DFT results

| formula | space group | theory | n_BSE(589 nm) |
|---|---|---|---|
| triclinic O12Se4TeTi | P-1, triclinic | HSE06+BSE | 2.406 |